Computed values

When Pt_n (n = 4) on bare rutile-phase TiO₂(110) (lowest form found, unreacted with the surface) is calculated with rev-vdW-DF2 (remark: the same calculation in r2SCAN+rVV10 missed its lab check; the program warned about an electronic state; depends on the slab's thickness), the Eb/n relative to isolated gas-phase atoms (positive = bound) is 4.00 eV.
When a 3-atom niobium cluster adsorbed on the α-cristobalite SiO₂(101) surface bearing 2.4 trimethylsiloxy and 2.4 OH groups per nm² (lowest form found, unreacted with the surface) is calculated with GGA-PBEsol (remark: the same calculation in r2SCAN+rVV10 missed its lab check; may include a change of the surface itself; an atom lies within the surface; rests on an intact structure that is metastable against reacting with the surface; the program warned about an electronic state; a cluster reacted with the surface in this method; the heaped form may be barely stable, or a saddle), the Eb/n relative to isolated gas-phase atoms (positive = bound) is 4.03 eV.
We ran r²SCAN+rVV10 on a 2-atom Mn cluster on Si(111), with one H on each top Si atom (lowest form found, including any reaction with the surface) (remark: this method missed its lab check; it reacts with the surface, and a lower structure may well be missing; its magnetic state differs between methods) and found that its Eb/n relative to isolated gas-phase atoms (positive = bound) is 1.71 eV.